First-principles data

| Formula | Space group | Case | Theory | Result |
|---|---|---|---|---|
| MnCr<sub>2</sub>GeSe<sub>6</sub> | No. 146 | - | rSCAN | magnetic moment 0.96 μB per atom |
| InGaPSb | No. 156 | - | HSE06 hybrid DFT | calculated smallest direct gap 0.598 eV |
| GaYN<sub>2</sub> (gallium yttrium nitride) | No. 164 | - | SCAN+rVV10 | hole mass (harmonic mean over directions) 0.794 m_e |
| strontium orthostannate | No. 138 | -0.5% uniaxial strain along [001] | HSE06 hybrid DFT | onset of strong absorption (10 per μm) 5.667 eV; reflectance at 589 nm 8.677 %; refractive index at 589 nm 1.835; extinction coefficient at 589 nm 0.000; refractive index at 193 nm 2.175; extinction coefficient at 193 nm 0.232 |
| C<sub>3</sub>H<sub>20</sub>Cl<sub>2</sub>N<sub>2</sub>O<sub>5</sub>Pt | No. 2 | at 0.5 GPa | r2SCAN+D3(BJ) | calculated band gap 2.35 eV |
| intermetallic MnCu<sub>4</sub>In<sub>3</sub> | No. 156 | - | PET-OMat-S (machine-learned potential) | shear modulus (Hill average) 13.81 GPa; Young's modulus (Hill average) 38.87 GPa; elastic constant C11 94.36 GPa; elastic constant C12 72.21 GPa; elastic constant C13 44.35 GPa; elastic constant C33 120.8 GPa |
| Sr<sub>3</sub>Ta<sub>2</sub>O<sub>3</sub>S<sub>4</sub> | No. 173 | - | BEEF-vdW | volume 21.5 Å³ per atom |
| Hf<sub>2</sub>CoSi<sub>2</sub> (hafnium cobalt silicide) | No. 12 | - | MACE-MPA-0 (machine-learned potential) | formation energy -0.86 eV per atom |